Crystal  Space group  System  Theory  Remark  Result
orthorhombic Br2 Li5 N1  Immm, no. 71  -  r2SCAN  without LO-TO splitting  ω$_{max}$(Γ) 655 cm-1
monoclinic Cu2 O7 Sr4  P2$_1$/c, no. 14  n-type carriers  HSE06 + SOC  -  maximum PF/τ at 300 K 8.6 ×10¹⁰ W/(m K² s); maximum PF/τ at 600 K 9.3 ×10¹⁰ W/(m K² s); maximum PF/τ at 900 K 7.8 ×10¹⁰ W/(m K² s)
eta-Nb3Fe3N  Fd-3m  -  r2SCAN  -  pressure dependence ∂ν$_i$/∂P of the highest-frequency vibration 3.8 cm-1/GPa; Grüneisen constant of the highest-frequency vibration 1.44; minimum of −∂ln ω$_i$/∂ln V over modes with ω$_i$ ≥ 50 cm-1 0.8; elastic bulk modulus 216 GPa
monoclinic silicon ditelluride  P2$_1$/c, no. 14  -  r²SCAN+rVV10 and r²SCAN  -  average LO phonon energy 32 meV
triclinic F1 K1 O4 S1 Sn1  P$\bar{1}$, no. 2  valence-band holes  HSE06 + SOC  -  Seebeck coefficient at 600 K and a carrier concentration of 1e+18 cm⁻³ 634 μV/K; Seebeck coefficient at 600 K and a carrier concentration of 1e+19 cm⁻³ 437 μV/K; Seebeck coefficient at 600 K and a carrier concentration of 1e+20 cm⁻³ 244 μV/K; Seebeck coefficient at 600 K and a carrier concentration of 1e+21 cm⁻³ 88 μV/K
thortveitite-type thulium disilicate  -  at 300 kelvin  r2SCAN  -  3rd-order/2nd-order force ratio in percent for thermal displacements with classical statistics 13; percent 4-phonon contribution to τ⁻¹ of heat-carrying phonons 11; tunnelling contribution as a percentage of thermal conductivity 3
monoclinic In3 Sc1 Se6 Y2  C2/m, no. 12  -  r²SCAN and r²SCAN+rVV10  -  highest polar LO phonon frequency 256 cm-1
CaAlSiH  P3m1  at 600 K  r2SCAN  -  a-axis lattice thermal conductivity of a single 100 nm grain 3.7 W m-1 K-1; lattice thermal conductivity along the b axis within a single 100 nm grain 3.7 W m-1 K-1; grain-interior phonon thermal conductivity parallel to c at 100 nm grain size 2.5 W m-1 K-1